Simulation summary

formula & system & theory & remark & result \\
\hline
silicon (100) surface, initially bare with p(2×2) buckled dimers, with 3.4 × 10¹⁴ N atoms/cm² adsorbed & removal of one surface atom as Si(g), 1.18 nm² supercell & RPBE//r2SCAN+rVV10 & not checked against measurements; a rebuilt layer, which a real surface needn't reach; an upper bound & ΔE_rem (minimum over sites found, any ligands supplied by the surface) 4.93 eV \\
amorphous oxide of Ga and Zn in the atomic ratio 1:5 & O atom (bonded to 2 Ga and 2 Zn; 3.48 Å from the defect) at an O vacancy (charge +2; the missing O was bonded to 1 Ga and 2 Zn; nearest metals Ga at 1.8 Å, Zn at 2.1 Å, Zn at 2.5 Å, Zn at 3.2 Å and Zn at 3.6 Å) & HSE06 on r2SCAN geometries & such values missed their lab check; a learned potential made the glass & ¹⁷O quadrupole coupling constant (C_Q) 2.54 MHz \\